DFT results

Ta4Fe4Si7 [I4/mmm], (101) surface, ending in 2 Fe over TaSi3 | DFT-r2SCAN | electron work function 4.3 eV
Li2IrSi3 [P63/mmc], (10-10) surface, ending in Li2Si over 2 Si | DFT-r2SCAN | electron work function 3.8 eV
Zr2Fe3Ge [P63/mmc], (0001) surface, ending in half a plane of Ge over Zr | DFT-r2SCAN | electron work function 3.6 eV
Ag3Mg4(101) slab [I4/mmm, tetragonal], Mg termination above Mg, Mg and Mg | DFT-r2SCAN | electron work function 3.5 eV
Cu2AgSbSe4(101) slab [I-42m, tetragonal], Se termination above Cu | DFT-r2SCAN | electron work function 5.6 eV
In4HgTe3(001) slab [Pmn21, orthorhombic], HgTe3 termination above 3 In | r2SCAN+rVV10 | electron work function 5.0 eV
YMn2Si2 [I4/mmm], (103) surface, ending in Mn over Si | DFT-r2SCAN | electron work function 3.8 eV
Pt7Nd3Sb4(001) slab [C2/m, monoclinic], half a plane of Pt termination above Pt and NdPt | DFT-r2SCAN | electron work function 4.0 eV
InPtLa(11-21) slab [P-62m, hexagonal], half a plane of PtIn termination above 2 Pt | DFT-r2SCAN | electron work function 3.6 eV
InCuHo(11-21) slab [P-62m, hexagonal], CuIn termination above Ho | DFT-r2SCAN | electron work function 4.1 eV
GaCu2Ca2(001) slab [Immm, orthorhombic], Ca termination above Cu2Ga | DFT-r2SCAN | electron work function 2.1 eV
Ti3CrS6(11-26) slab [R-3, rhombohedral], 3 S termination above CrTi3 | DFT-r2SCAN | electron work function 4.7 eV
CuNiY2(011) slab [Amm2, orthorhombic], Y termination above Ni | DFT-r2SCAN | electron work function 2.6 eV
IrErSi(100) slab [Pnma, orthorhombic], 2 Er termination above Ir | DFT-r2SCAN | electron work function 3.3 eV
Zr10Si7 [P-31m], (10-10) surface, ending in 2 Si over 2 Zr | DFT-r2SCAN | electron work function 4.4 eV
Cr6UP4(0001) slab [P-6m2, hexagonal], UCr3P termination above Cr3P3 | DFT-r2SCAN | electron work function 3.7 eV
LaBaSi2(021) slab [Cmcm, orthorhombic], La termination above Si | DFT-r2SCAN | electron work function 2.1 eV
CoTiAs(100) slab [Pnma, orthorhombic], Ti termination above Co | DFT-r2SCAN | electron work function 3.1 eV
YRuGa3 [Pm-3m], (111) surface, ending in half a plane of Y over 3 Ga | DFT-r2SCAN | electron work function 3.3 eV
NiSc2Si2(20-1) slab [C2/m, monoclinic], Sc termination above ScSi | DFT-r2SCAN | electron work function 3.2 eV
Pd5Y3(110) slab [Cmcm, orthorhombic], half a plane of Pd termination above Y | DFT-r2SCAN | electron work function 3.7 eV
InMgLa14(001) slab [P4/mmm, tetragonal], 4 La termination above La2MgIn | DFT-r2SCAN | electron work function 2.9 eV
Al3Ni2Ce(10-11) slab [P6/mmm, hexagonal], CeAl2 termination above Ni | DFT-r2SCAN | electron work function 3.5 eV
GdCu4In [F-43m], (110) surface, ending in half a plane of Cu over GdCu2In | DFT-r2SCAN | electron work function 4.1 eV